First-principles data

* amorphous indium gallium zinc oxide (In:Ga:Zn = 5:1:3 in atomic ratio) with interstitial oxygen, at a site where it rests at charge 0 as a peroxide ion, with O bonded to Ga at 1.92 Å, In at 2.46 Å, In at 2.61 Å, and O bonded to Zn at 2.11 Å, In at 2.15 Å: r2SCAN (remark: a learned potential made the glass; not checked against measurements, and a related check on crystals missed; one site in one model) trap level Et − Ev (0/-2) 0.31 eV